- SnBiInSe4, sheet: DFT (PBE) mean nearest-neighbor separation 2.875 Å, distance between the outermost atomic planes 10.26 Å, a-axis lattice constant 4.149 Å, avg. NN distance at the In site (6 neighbors) 2.868 Å
- carbon (Fd-3m), +3% biaxial strain in the (001) plane, other dimensions held: DFT (PBEsol) mean nearest-neighbor separation 1.570 Å, min. C–1NN distance 1.570 Å, longest C–X distance (X = first-shell neighbor) 1.570 Å
- SRO (Pm-3m), on the lattice of SrFeO3: DFT (PBEsol) mean nearest-neighbor separation 2.053 Å, avg. NN distance at the Ru site (6 neighbors) 1.896 Å
- ordered In0.75Ga0.25P (Cm), +1.5% biaxial strain in the (001) plane, other dimensions held: DFT (PBE) mean nearest-neighbor separation 2.508 Å, min. P–1NN distance 2.441 Å, longest P–X distance (X = first-shell neighbor) 2.623 Å
- Ca2ZnMoO6 (I4/m), on the lattice of Sr2ZnMoO6: DFT (PBEsol) mean nearest-neighbor separation 2.050 Å, avg. NN distance at the Ca site (12 neighbors) 2.811 Å
- ordered GaTe0.5Se0.5, sheet, +2% uniaxial strain along a shortest lattice vector, other dimensions held: DFT (PBE) mean nearest-neighbor separation 2.539 Å, distance between the outermost atomic planes 4.875 Å, min. Se–1NN distance 2.548 Å, longest Se–X distance (X = first-shell neighbor) 2.569 Å
- ordered Ga0.875Al0.125P (P3m1), -3% biaxial strain in the (0001) plane, other dimensions held: DFT (PBEsol) mean nearest-neighbor separation 2.302 Å, min. P–1NN distance 2.301 Å, longest P–X distance (X = first-shell neighbor) 2.345 Å
- SnSTe, sheet: DFT (PBE) mean nearest-neighbor separation 2.830 Å, distance between the outermost atomic planes 4.061 Å, a-axis lattice constant 3.638 Å, avg. NN distance at the Sn site (6 neighbors) 2.943 Å
- AgCrTe2 (R3m), +3% biaxial strain in the (0001) plane, other dimensions held: DFT (PBE) mean nearest-neighbor separation 2.798 Å, min. Ag–1NN distance 2.768 Å, longest Ag–X distance (X = first-shell neighbor) 3.109 Å
- ordered Hf0.75Zr0.25S2 (C2/m), +3% uniaxial strain along [001], other dimensions held: PBE+D3(BJ) mean nearest-neighbor separation 2.546 Å, min. Hf–1NN distance 2.541 Å, longest Hf–X distance (X = first-shell neighbor) 2.566 Å
- Ge2SiN4 (P2_1/m), -2.4% biaxial strain in the (010) plane, other dimensions held: DFT (PBE) mean nearest-neighbor separation 1.769 Å, min. Ge–1NN distance 1.824 Å, longest Ge–X distance (X = first-shell neighbor) 1.848 Å
- HfNbN2 (P-6m2), on the lattice of TiNbN2: DFT (PBEsol) mean nearest-neighbor separation 2.163 Å, avg. NN distance at the Hf site (6 neighbors) 2.195 Å
- ZrCoSb (F-43m), on the lattice of ZrCoBi: DFT (PBE) mean nearest-neighbor separation 2.692 Å, avg. NN distance at the Sb site (4 neighbors) 2.692 Å
- HfWCN (P3m1), +1.5% uniaxial strain along [0001], other dimensions held: DFT (PBEsol) mean nearest-neighbor separation 2.214 Å, min. W–1NN distance 2.165 Å, longest W–X distance (X = first-shell neighbor) 2.195 Å
- In5SbSe2Te7 (P3m1), on the lattice of Bi5SbSe2Te7: r²SCAN+D3(BJ) mean nearest-neighbor separation 2.937 Å, avg. NN distance at the In site (6 neighbors) 3.003 Å
- Ge2SbSe2I3 (Cmcm), on the lattice of Ge2SbS2I3: rev-vdW-DF2 mean nearest-neighbor separation 2.817 Å, avg. NN distance at the Se site (4 neighbors) 2.680 Å